| formula | symmetry | system | method | remark | result |
|---|---|---|---|---|---|
| Se | - | (001) film, about 11 Å thick | HSE06+D3(BJ) | - | electron work function 4.93 eV |
| orthorhombic HfRh3Ta2Zn6 | Cmm2 | - | r²SCAN+SOC | - | ΔE_f -0.33 eV per atom |
| (10-11)-oriented rhombohedral Fe6Ge4Mg surface | R-3m | 4.2 Å slab | PBEsol | - | surface energy per unit area 1.53 J m⁻² |
| Mg3Pd4Sb | R-3m | As substituting for Sb, 1 in 4 | HSE06 | - | substitution energy 0.57 eV |
| rhombohedral Mo6Nb | R-3 | neutral niobium vacancy (V_Nb), Nb-rich limit, 35-atom supercell | PBEsol | - | formation energy E_f 3.63 eV |
| (110)-oriented orthorhombic GaMg2MnN4 surface | Pmn21 | 8.5 Å slab | SCAN | - | maximum site-projected spin moment 1.787 Bohr magnetons |
| rhombohedral ordered In0.8Al0.2As0.6Sb0.4 | R3m | selenium replacing antimony (Se_Sb) (next to 4 In), site fraction 1/8 | PBEsol | - | density of states N(E) averaged over approximately E_F ± 0.4 eV 0.128 states/eV per atom |
| cubic Au2MgSc | Fm-3m | - | GAM | - | density of states N(E) averaged over approximately E_F ± 0.4 eV 0.593 states/eV per atom |
| monoclinic ordered TiS0.5Te1.5 | Pm | 2D form, 2 layers thick | r²SCAN+rVV10 | doubtful | electron work function 5.06 eV |
| Ti2RuAl3 | P63/mmc | neutral H interstitial, 36-atom cell, from the pure elements | PBEsol | - | formation energy E_f -0.32 eV |
| orthorhombic Ba2Cu4GeSb3 | C222 | - | r²SCAN | - | lattice parameter a 6.500 Å; b 6.501 Å; lattice parameter c 10.73 Å |
| Mn3Ga2Al2 | C2/m | - | PBEsol | without LO-TO splitting | maximum zone-center phonon frequency (no LO-TO splitting) 391 1/cm |
| K2Ba2Hg2BiSb | P-4m2 | - | SevenNet-l3i5 (machine-learned potential) | - | mean atomic volume 38.7 Å^3/atom |
| L12 MnNi3 | - | molybdenum replacing nickel (Mo_Ni), site fraction 1/24 | MACE-MPA-0 (machine-learned potential) | - | substitution energy 0.72 eV |
| rhombohedral CoNiSi3Ta | R3m | - | PBEsol | - | density of states N(E) averaged over approximately E_F ± 0.4 eV 0.262 states/eV per atom |
| cubic Cl2Cu3Se2 | I213 | - | MACE-MPA-0 (machine-learned potential) | - | ΔE_f -0.26 eV per atom |
| Ca4LaSe5 | I4/mmm | (110) surface, 8.9 Å film | SOGGA | - | density of states N(E) averaged over approximately E_F ± 0.2 eV 0.196 states/eV per atom |
| (11-20)-oriented rhombohedral AcCsTe2 surface | R-3m | 9.7 Å slab | r²SCAN | - | electron affinity 2.16 eV |
| monoclinic B3CFeMn3 | Pm | - | PBEsol+DMFT | - | largest screened d-shell local moment in the paramagnetic phase 1.541 Bohr magnetons; largest instantaneous d-electron local moment 2.420 Bohr magnetons; mass enhancement m*/m 2.819 |
| SrYAgSSe2 | Cmcm | (110) surface, 11.8 Å film | HSE03 | - | electron affinity 3.05 eV |
| (11-20)-oriented trigonal As2BGa surface | P3m1 | 14.6 Å slab | HSE06 | - | E_vac − E_VBM 4.65 eV |
| triclinic BK2LiO3 | P1 | nitrogen replacing oxygen (N_O) (site 3 of 3), site fraction 1/18 | HSE06 | - | lattice parameter a 8.816 Å; b 6.095 Å; lattice parameter c 7.372 Å; mean shortest interatomic distance from the doping site 1.440 Å; relative change in mean atomic volume 0.832 % |
| trigonal AlBa3Fe2O9 | P-3m1 | calcium replacing barium (Ca_Ba) (site 2 of 2), site fraction 1/9 | PBEsol | - | density of states N(E) averaged over approximately E_F ± 0.4 eV 0.273 states/eV per atom; spin polarization ratio near the Fermi energy 3.48 %; total spin moment per cell 20.45 Bohr magnetons; maximum site-projected spin moment 2.738 Bohr magnetons |
| orthorhombic AlAsGaN | P2221 | neutral aluminum vacancy (V_Al), 32-atom cell, chemical potentials of the pure elements | LDA | doubtful: it includes the strain energy of another functional's geometry | formation energy E_f 2.60 eV |
| (100)-oriented tetragonal Cl5Cs2NbSe surface | I4mm | 14.6 Å slab | MS2 | - | electron affinity 4.49 eV |
| (101)-oriented tetragonal Au4InSc5 surface | P4/mmm | 6.6 Å slab | PBEsol | - | surface energy per unit area 1.52 J m⁻² |
| CaH4SeO6 | C2/c | neutral O vacancy (next to 2 H), 24-atom cell | HSE06 | - | average outward movement of the atoms coordinating the defect site -0.563 Å; largest displacement of a host atom 0.615 Å |
| (001)-oriented orthorhombic BaCl4Zn surface | Pbcn | 3.4 Å slab | HSE06 | - | calculated smallest valence-to-conduction band gap at the same k-point 5.854 eV |
| Ca2Zn7In | P-4m2 | Ni substituting for Zn (site 3 of 5), 14.3% Ni | HISS | - | density of states N(E) averaged over approximately E_F ± 0.4 eV 0.386 states/eV per atom |
| (10-10)-oriented trigonal Ca2InPd4Sn surface | P-3m1 | 7.9 Å slab | r²SCAN+SOC | - | surface energy per unit area 1.17 J m⁻² |
| GeTe4Ti | - | 2D form | HSE06 | - | E_vac − E_VBM 5.00 eV |
| (100)-oriented tetragonal Ga3Ti2 surface | P4/m | 9.3 Å slab | r²SCAN+SOC | doubtful: it includes the strain energy of another functional's geometry | surface energy per unit area 1.66 J m⁻² |